We ran rev-vdW-DF2 on an adlayer of CoCp on Al/Co-terminated CoAl(110) (0.91 nm² cell) (remark: not checked against measurements; the program warned about an electronic state) and found that its mean formation energy per adsorbate (2.2 per nm², against Co(s), CH4(g) and H2(g)) is 4.91 eV. When a layer of adsorbed N(CH3)2 on silicon-terminated TiSi2 (111) with the C54 structure (Strukturbericht) (1.36 nm² cell) is calculated with r2SCAN+rVV10//rev-vdW-DF2 (remark: not checked against measurements), the mean formation energy per adsorbate (0.7 per nm², against CH4(g), NH3(g) and H2(g)) is 1.14 eV, the mean formation energy per adsorbate (2.2 per nm², against CH4(g), NH3(g) and H2(g)) is 1.12 eV, the mean formation energy per adsorbate (2.9 per nm², against CH4(g), NH3(g) and H2(g)) is 1.20 eV, the mean formation energy per adsorbate (3.7 per nm², against CH4(g), NH3(g) and H2(g)) is 1.28 eV and the mean formation energy per adsorbate (5.1 per nm², against CH4(g), NH3(g) and H2(g)) is 1.53 eV. When Ti adatoms on the Al-terminated (110) surface of γ-TiAl (1.37 nm² cell) is calculated with r2SCAN+rVV10//rev-vdW-DF2 (remark: not checked against measurements; lies above a mixture of thinner and denser layers in rev-vdW-DF2; the energy of spin polarization is rev-vdW-DF2's; the program warned about an electronic state; the slab's lower magnetic state isn't used), the mean formation energy per adsorbate (7.3 per nm², against Ti(s)) is 0.32 eV and the mean formation energy per adsorbate (8.8 per nm², against Ti(s)) is 0.28 eV. We ran RPBE//rev-vdW-DF2 on an adlayer of Cp on Co/Si-terminated CoSi2(110) (1.21 nm² cell) (remark: not checked against measurements) and found that its mean formation energy per adsorbate (0.8 per nm², against CH4(g) and H2(g)) is 6.56 eV, its mean formation energy per adsorbate (1.6 per nm², against CH4(g) and H2(g)) is 6.78 eV, its mean formation energy per adsorbate (2.5 per nm², against CH4(g) and H2(g)) is 6.86 eV, its mean formation energy per adsorbate (3.3 per nm², against CH4(g) and H2(g)) is 7.06 eV and its mean formation energy per adsorbate (4.1 per nm², against CH4(g) and H2(g)) is 7.35 eV. When an adlayer of NH2 on Ir(111) (1.03 nm² cell) is calculated with RPBE//rev-vdW-DF2, the mean formation energy per adsorbate (1.0 per nm², against NH3(g) and H2(g)) is 0.08 eV, the mean formation energy per adsorbate (3.9 per nm², against NH3(g) and H2(g)) is 0.21 eV, the mean formation energy per adsorbate (5.8 per nm², against NH3(g) and H2(g)) is 0.32 eV, the mean formation energy per adsorbate (7.8 per nm², against NH3(g) and H2(g)) is 0.41 eV, the mean formation energy per adsorbate (9.7 per nm², against NH3(g) and H2(g)) is 0.50 eV and the mean formation energy per adsorbate (11.6 per nm², against NH3(g) and H2(g)) is 0.57 eV. When an adsorbed layer of iodine atoms on the N termination of epsilon-TaN(10-11) (1.12 nm² cell) is calculated with optB88-vdW//rev-vdW-DF2 (remark: not checked against measurements), the mean formation energy per adsorbate (6.3 per nm², against I2(g)) is -2.04 eV. When atomic chlorine overlayer on the tungsten (110) surface (1.14 nm² cell) is calculated with rev-vdW-DF2, the mean formation energy per adsorbate (12.3 per nm², against Cl2(g)) is -2.10 eV and the mean formation energy per adsorbate (14.1 per nm², against Cl2(g)) is -1.68 eV. We ran optB88-vdW//rev-vdW-DF2 on (CH3)3CN overlayer on tetragonal MoSi2(112) with Si termination (1.65 nm² cell) (remark: not checked against measurements; the surface itself rearranges) and found that its mean formation energy per adsorbate (4.2 per nm², against CH4(g), NH3(g) and H2(g)) is 2.53 eV.